DFT results

r²SCAN predicts that trigonal AlNbZrC (P-3m1, #164) has a room-temperature resistivity of 38.8 μΩ·cm.

r²SCAN gives hexagonal Hf2NSe (P6_3/mmc, #194) a room-temperature resistivity of 39.1 μΩ·cm.

PBEsol predicts that rhombohedral Ti2CAs (R3m, #160) has a room-temperature resistivity of 24.9 μΩ·cm.

PBEsol predicts that trigonal Ga2Mo3VC2 (P3m1, #156) has a room-temperature resistivity of 31.2 μΩ·cm.

r²SCAN predicts that tetragonal Hf2Te (I4/mmm, #139) (at the lattice parameters of Ti2Te) has a room-temperature resistivity of 13.8 μΩ·cm.

PBEsol predicts that Ti2SbP (P63/mmc) has a room-temperature resistivity of 28.2 μΩ·cm.

PBEsol predicts that ScNiAl (P-62m) has a room-temperature resistivity of 34.7 μΩ·cm.

PBEsol predicts that Lu2AlSi2 (Immm) (on the lattice of Hf2AlSi2) has a room-temperature resistivity of 15.0 μΩ·cm.

PBEsol gives tetragonal AlHfC2 (P4/mmm, #123) a room-temperature resistivity of 21.5 μΩ·cm.

r²SCAN predicts that tetragonal CuPt (P4/mmm, #123) (at the lattice parameters of PtPd) has a room-temperature resistivity of 11.3 μΩ·cm.

PBEsol predicts that monoclinic Pt3Si (remark: doubtful) has a room-temperature resistivity of 28.6 μΩ·cm.

r²SCAN gives Hf2NiAu (P4mm) a room-temperature resistivity of 21.6 μΩ·cm.